Calculations on the (100) surface plane of Y2HgO4 (C2/m, no. 12) with r2SCAN yield a surface energy γ of 0.64 J/m². With r2SCAN, we obtain for the (102) surface plane of ZnGaAlS4 (I-4, no. 82) a surface energy γ of 0.71 J/m². Calculations on the (010) surface plane of CuCdAlS3 (C222_1, no. 20) with r2SCAN yield a surface energy γ of 0.51 J/m². With r2SCAN, we obtain for the (001) surface of SrCd2O3 (Immm) (remark: perhaps lowered by a distortion) a surface energy γ of 0.72 J/m². Calculations on the (110) surface plane of bromine trifluoride (Cmc2_1, no. 36) with r²SCAN+rVV10 yield a surface energy γ of 0.14 J/m². With r2SCAN, we obtain for the (511) surface of Ca3Ti2O7 (Cmcm) a surface energy γ of 1.23 J/m². Calculations on the (11-23) surface of Mg2Pd3In (R-3m) with r2SCAN yield a surface energy γ of 0.94 J/m². With r²SCAN+rVV10, we obtain for the (015) surface plane of Sc3Ni4Si4 (Immm, no. 71) (treated as non-magnetic) a surface energy γ of 2.08 J/m². With r2SCAN, we obtain for the (100) surface plane of Li2Ca2Ta3O10 (I4/mmm, no. 139) a surface energy γ of 1.12 J/m². Calculations on the (100) surface plane of HgCd2Te3 (Imm2, no. 44) with r²SCAN+rVV10 yield a surface energy γ of 0.33 J/m². With r2SCAN, we obtain for the (211) surface plane of Fe7Ir (Im-3m, no. 229) a surface energy γ of 2.63 J/m². Calculations on the (0001) surface plane of Y3IrO6 (R-3, no. 148) with r2SCAN yield a surface energy γ of 1.28 J/m².